{"compound": "low-density amorphous InGaZnO4 (5.53 g/cm³)", "system": "In atom (with a share of the trapped electrons; neighbours O at 2.12, 2.13 and 2.13 Å; nearest metal Zn at 2.58 Å; 3.79 Å from the defect) at an O vacancy holding one H (charge -1; as H on metal; the missing O was bonded to 1 Ga and 2 Zn; nearest metals Zn at 1.8 Å, Zn at 2.5 Å, Ga at 2.7 Å, Zn at 3.4 Å and Ga at 3.8 Å)", "method": "r²SCAN ΔSCF", "remark": "not checked against measurements; a learned potential made the glass; metals trap two of the electrons, and in HSE06 such forms are almost never as stable as charge +1; without the cell's charged background, about 0.2 eV higher per unit of positive charge", "In 3d BE shift vs. mean In BE of the defect-free film [eV]": -0.51}